Task: estimate the HSE06 with spin–orbit coupling result for cubic AlPtTa in F-43m.
Answer: intrinsic Seebeck coefficient at 600 K -179 μV/K and intrinsic Seebeck coefficient at 900 K -118 μV/K

Task: estimate the HSE06 with spin–orbit coupling result for hole carriers in rhombohedral gallium monotelluride (GaTe) in R-3m.
Answer: thermoelectric power at 600 K and a carrier density of 1e+18 cm⁻³ 438 μV/K, thermoelectric power at 600 K and a carrier density of 1e+19 cm⁻³ 248 μV/K and thermoelectric power at 600 K and a carrier density of 1e+20 cm⁻³ 97 μV/K

Q: What does r2SCAN give for KYSiS4 in P21 (at 300 K)?
A: The phonon thermal conductivity in the a direction inside one 100 nm grain is 1.2 W/mK, the grain-interior phonon thermal conductivity parallel to b at 100 nm grain size is 1.2 W/mK and the lattice thermal conductivity κ_L of an individual 100 nm crystallite along the c axis is 0.52 W/mK.

Task: estimate the r²SCAN+rVV10 result for monoclinic SnPtS4 in P2/m.
Answer: calculated bandgap 1.22 eV

Q: What does r2SCAN give for Al2SeO6 in Pnnm?
A: The Al phonon band center is 418 cm^-1, the Se phonon band center is 350 cm^-1 and the O phonon band center is 538 cm^-1.

Task: estimate the HSE06 with spin–orbit coupling result for hole carriers in monoclinic BiAgO2 in P21/m.
Answer: thermoelectric power at 300 K and a carrier density of 1e+18 cm⁻³ 640 μV/K, thermoelectric power at 300 K and a carrier density of 1e+19 cm⁻³ 443 μV/K, thermoelectric power at 300 K and a carrier density of 1e+20 cm⁻³ 255 μV/K and thermoelectric power at 300 K and a carrier density of 1e+21 cm⁻³ 110 μV/K

Q: What does r2SCAN give for rhombohedral GaMg2SbO6 in R3 (at T = 600 K)?
A: The lattice thermal conductivity is 5.7 W/mK, the phonon thermal conductivity of the isotopically pure crystal is 5.7 W/mK, the κ_L at 100 nm grain size is 4.1 W/mK, the thermal diffusivity α (lattice only) is 1.5 mm²/s, the constant-volume heat capacity is 3.66 MJ/(m³ K) and the heat-capacity-weighted relative anharmonic linewidth (% of phonon frequency) is 2.8.

Q: What does r2SCAN give for bcc Fe in Im-3m (at 600 K) (remark: metallic, and in good metals electrons carry most of the heat; by PBEsol, their part is 120 W/(m K) at 300 K; the lattice part leaves out scattering by electrons, so may be too high)?
A: The lattice thermal conductivity is 47 W/mK, the phonon thermal conductivity of the isotopically pure crystal is 48 W/mK, the κ_L at 100 nm grain size is 37 W/mK, the thermal diffusivity α (lattice only) is 14 mm²/s, the constant-volume heat capacity is 3.44 MJ/(m³ K) and the heat-capacity-weighted relative anharmonic linewidth (% of phonon frequency) is 0.64.